Calculated properties

Crystal & Space group & Case & Method & Remark & Result \\
\hline
KHI2 & I4/mcm & (100) facet, 7.9 Å thin film & HSE12s & - & calculated energy band gap 5.0 eV \\
Co3Al2B2 & Cmmm & (100) facet, 4.4 Å thin film & PBEsol+DMFT & - & highest long-lived on-site d-electron moment in the paramagnetic (PM) phase 1.005 Bohr magnetons; largest instantaneous d-shell magnetic moment 1.594 Bohr magnetons; mass enhancement factor 2.127 \\
PdNi4 & I4/m & - & EAM (force field) & - & compression modulus 164 GPa \\
WMoS3Se & - & sheet & r2SCAN meta-GGA & - & a 3.214 Å; unit cell dimension b 5.567 Å; vertical distance between the top and bottom atoms 3.265 Å \\
Mg3PdAu & Cmcm & - & TM & - & calculated energy band gap 0.0 eV \\
Y4Co2InGa3 & Cm & - & PET-OMat-S (machine-learned potential) & - & compression modulus 69 GPa \\
CsCaMnCl6 & C2 & Cs_i⁰, 27-atom supercell, referenced to the pure elements & HSE06 hybrid DFT & doubtful: it includes the strain energy of another functional's geometry & formation energy E_f -3.5 eV \\
ZrCu7Al5 & Cm & Zn_Al (next to 5 Al, 8 Cu and 1 Zr), site fraction 1/10 & HSE03 & - & density of states within about 0.4 eV of the Fermi energy 0.262 states/eV per atom \\
TiAuAl & P-6m2 & (11-20) facet, 8.7 Å thin film & PET-OMat-S (machine-learned potential) & - & surface energy 1.5 J/m2 \\
Ga2SSeTe & Cm & (010) facet, 9.7 Å thin film & HSE06 hybrid DFT & - & calculated energy band gap 2.5 eV \\
VNi & Pnma & Ta_V (10-fold site), site fraction 1/16 & HSE06 hybrid DFT & - & density of states within about 0.4 eV of the Fermi energy 0.572 states/eV per atom \\
Fe2RuB3 & R32 & - & SCAN+rVV10 & - & density of states within about 0.4 eV of the Fermi energy 0.367 states/eV per atom; enthalpy of mixing ΔH_mix from the P-6m2 end members RuB and FeB 40.86 meV per atom \\
Cd4HgZn3Se8 & P3m1 & neutral Hg-on-Zn antisite (site 2 of 3), 48-atom cell & HSE12 & - & calculated widest gap in the density of states around EF 1.379 eV; calculated ε(lowest unoccupied) − ε(highest occupied) 1.379 eV \\
InGa5Al2P8 & Pm & H_i⁰, supercell of 32 atoms & HSE06 hybrid DFT & - & calculated widest gap in the density of states around EF 1.592 eV; calculated ε(lowest unoccupied) − ε(highest occupied) 0.000 eV \\
VMoP2 & P-3m1 & (10-10) facet, 5.4 Å thin film & r2SCAN meta-GGA & - & mean nearest-neighbour distance 2.365 Å; z_max − z_min of the slab's atomic positions 4.700 Å; minimum distance between any two atoms 2.337 Å \\
Rh3Sn & Pm-3m & (111) facet, 6.8 Å thin film & SCAN+rVV10 & - & surface energy 1.6 J/m2 \\